| Compound | Space group | Method | Result |
|---|---|---|---|
| GaCr2Te4 | Fd-3m | r2SCAN+rVV10 | occupation n_4s per Ga atom 1.3; gallium 4s band centre (filled states only, Fermi level at zero) -7.33 eV; occupation n_4p per Ga atom 1.8; occupation n_3d per Cr atom 4.9; chromium 3d band centre (filled states only, Fermi level at zero) -2.62 eV; occupation n_5s per Te atom 1.7 |
| Ag5Au6Ga | Immm, No. 71 | r2SCAN | occupation n_4d per Ag atom 9.9; silver 4d band centre (filled states only, Fermi level at zero) -4.67 eV; occupation n_5d per Au atom 9.7; gold 5d band centre (filled states only, Fermi level at zero) -4.51 eV; occupation n_4s per Ga atom 1.5; gallium 4s band centre (filled states only, Fermi level at zero) -6.68 eV |
| C10H13NO2S | P-1, No. 2 | r2SCAN+rVV10 | occupation n_2p per N atom 4.0; centroid of the occupied N 2p PDOS (E_VBM = 0) -4.50 eV; occupation n_3p per S atom 1.5; centroid of the occupied S 3p PDOS (E_VBM = 0) -7.02 eV |
| calcium metavanadate | C2/m, No. 12 | r2SCAN | occupation n_3d per V atom 2.9; centroid of the occupied V 3d PDOS (E_VBM = 0) -2.93 eV; occupation n_2p per O atom 4.8; centroid of the occupied O 2p PDOS (E_VBM = 0) -1.91 eV |
| Sr2H3Cl | P-3m1, No. 164 | r2SCAN | occupation n_1s per H atom 1.7; centroid of the occupied H 1s PDOS (E_VBM = 0) -2.82 eV; occupation n_3p per Cl atom 5.8; centroid of the occupied Cl 3p PDOS (E_VBM = 0) -5.19 eV |
| Sr2NiNbO6 | I4/m, No. 87 | r2SCAN+U | occupation n_3d per Ni atom 8.0; nickel 3d band centre (filled states only, Fermi level at zero) -3.64 eV; occupation n_4d per Nb atom 2.6; niobium 4d band centre (filled states only, Fermi level at zero) -4.12 eV; occupation n_2p per O atom 5.1; oxygen 2p band centre (filled states only, Fermi level at zero) -2.64 eV |
| Cs4AmO5 | I4 | r2SCAN | occupation n_2p per O atom 4.8; centroid of the occupied O 2p PDOS (E_VBM = 0) -2.12 eV |
| zirconium chloronitride | R-3m, No. 166 | r2SCAN+rVV10 | occupation n_4d per Zr atom 2.0; centroid of the occupied Zr 4d PDOS (E_VBM = 0) -3.27 eV; occupation n_2p per N atom 4.1; centroid of the occupied N 2p PDOS (E_VBM = 0) -2.52 eV; occupation n_3p per Cl atom 5.4; centroid of the occupied Cl 3p PDOS (E_VBM = 0) -3.05 eV |
| Hf2VIr3 | R-3m | r2SCAN | occupation n_5d per Hf atom 3.0; hafnium 5d band centre (filled states only, Fermi level at zero) -2.98 eV; occupation n_3d per V atom 3.9; vanadium 3d band centre (filled states only, Fermi level at zero) -2.58 eV; occupation n_5d per Ir atom 7.9; iridium 5d band centre (filled states only, Fermi level at zero) -3.78 eV |
| TiPd5Au2 | I4/mmm | r2SCAN | occupation n_3d per Ti atom 2.6; titanium 3d band centre (filled states only, Fermi level at zero) -2.75 eV; occupation n_4d per Pd atom 9.3; palladium 4d band centre (filled states only, Fermi level at zero) -2.95 eV; occupation n_5d per Au atom 9.7; gold 5d band centre (filled states only, Fermi level at zero) -4.27 eV |
| Zr4IrAu | F-43m, No. 216 | r2SCAN | occupation n_4d per Zr atom 3.0; zirconium 4d band centre (filled states only, Fermi level at zero) -2.07 eV; occupation n_5d per Ir atom 7.9; iridium 5d band centre (filled states only, Fermi level at zero) -3.52 eV; occupation n_5d per Au atom 9.5; gold 5d band centre (filled states only, Fermi level at zero) -5.29 eV |
| Ca5Pd2Bi | I4/mcm, No. 140 | r2SCAN | occupation n_4d per Pd atom 9.7; palladium 4d band centre (filled states only, Fermi level at zero) -2.97 eV; occupation n_6s per Bi atom 1.9; bismuth 6s band centre (filled states only, Fermi level at zero) -11.03 eV; occupation n_6p per Bi atom 4.9; bismuth 6p band centre (filled states only, Fermi level at zero) -2.52 eV |